Q: What does r2SCAN give for AlAgZr (space group Pnma, no. 62)?
A: The Zr 4d electron count per atom (filled states) is 3.1, the occupied Zr 4d band center relative to the Fermi level is -1.63 eV, the Ag 4d electron count per atom (filled states) is 9.7, the occupied Ag 4d band center relative to the Fermi level is -5.60 eV, the Al 3p electron count per atom (filled states) is 2.6 and the occupied Al 3p band center relative to the Fermi level is -2.46 eV.

Task: estimate the r2SCAN+rVV10 result for Bi10Ca11 (space group I4/mmm, no. 139).
Answer: Bi 6s electron count per atom (filled states) 1.8, occupied Bi 6s band center relative to the Fermi level -10.64 eV, Bi 6p electron count per atom (filled states) 4.4 and occupied Bi 6p band center relative to the Fermi level -2.13 eV

Q: What does r2SCAN give for NiAs-type IrSb?
A: The Drude plasma energy ħΩ_p is 6.65 eV, the root mean square (RMS) electron velocity on the Fermi surface is 8.62 ×10⁵ m/s, the ρλ is 9.89 ×10⁻¹⁶ Ω m², the ωp,min is 6.29 eV, the ħω_p (max) is 6.83 eV and the best-axis ρλ is 9.67 ×10⁻¹⁶ Ω m².

Q: What does r2SCAN give for ZrHfCTe (space group P-3m1, no. 164)?
A: The ΔHf is -1.0 eV/atom.

Q: What does r2SCAN+rVV10 give for AuY4Te2Se (space group P2/m, no. 10)?
A: The nearest-neighbour Y–Au distance is 2.87 Å, the nearest-neighbour Y–Se distance is 2.91 Å and the nearest-neighbour Y–Te distance is 3.09 Å.

Q: What does r2SCAN give for Zn3Fe (space group Pm-3m, no. 221)?
A: The magnetization is 0.50 T and the DOS spin polarization at EF is -26 %.

Q: What does r2SCAN+U give for FeSnRuO6 (space group P42nm)?
A: The bulk modulus divided by modulus of rigidity is 2.27, the longitudinal sound velocity is 7.36 km s⁻¹, the shear wave velocity is 3.88 km s⁻¹, the Debye sound velocity vD is 4.33 km s⁻¹, the Debye temperature θD is 579 K and the lower limit of lattice thermal conductivity is 1.7 W/(m K).

Task: estimate the r2SCAN result for Ir3CaGe2 (space group P6/mmm, no. 191).
Answer: theoretical band-gap energy (incl. SOC) 0.00 eV

Task: estimate the r2SCAN result for Mn5RbSe8 (space group C2/m, no. 12).
Answer: Drude plasma energy ħΩ_p 1.59 eV, root mean square (RMS) electron velocity on the Fermi surface 2.17 ×10⁵ m/s, ρλ 48.3 ×10⁻¹⁶ Ω m², ωp,min 1.28 eV, ħω_p (max) 1.95 eV and best-axis ρλ 37.8 ×10⁻¹⁶ Ω m²

Task: estimate the r2SCAN+rVV10 result for Yb2SI2 (space group R-3m).
Answer: ΔHf -2.0 eV/atom

Q: What does r2SCAN+rVV10 give for C9H21Bi (space group Pc)?
A: The electric field gradient Vzz at Bi is -53.4 ×10²¹ V/m², the Bi quadrupolar asymmetry parameter ηQ is 0.04, the modulus of the bismuth nuclear quadrupole coupling e²Qq/h is 545 MHz and the frequency of the uppermost Bi NQR line is 90.7 MHz.

Task: estimate the r2SCAN result for NbGd3O7 (space group P-1, no. 2).
Answer: magnetization M 0.0 μB/atom